Computed values

CdSn2O2Cl2 (C2/m) by r²SCAN+rVV10 -> hole mass (harmonic mean over directions) 1.178 m_e